Simulation summary

Q: What does r²SCAN give for MgZn3Se3Te (#160)?
A: The formation energy is -0.9 eV per atom.

Q: What does GGA-PBEsol give for RhAl6Ge2 (#189)?
A: The formation energy is -0.3 eV per atom.

Q: What does r²SCAN give for Mg3Y3Cu2Ga (#189)?
A: The formation energy is -0.3 eV per atom.

Q: What does rVV10 give for NbMo3S8 (#8)?
A: The formation energy is -1.0 eV per atom.

Task: estimate the r²SCAN result for InGa2Sn (#129).
Answer: formation energy 0.2 eV per atom

Task: estimate the r²SCAN result for HfTiSi (#62).
Answer: formation energy -0.8 eV per atom

Q: What does r²SCAN+rVV10 give for Fe2Ni3Cu (#123) (remark: doubtful: it includes the strain energy of another functional's geometry)?
A: The formation energy is 0.0 eV per atom.

Task: estimate the MACE-MPA-0 (machine-learned potential) result for AuCu3-type USn3 (remark: not the ground state).
Answer: formation energy -0.1 eV per atom
Experimentally, it has a formation enthalpy of -96.6 kJ/mol (298 K).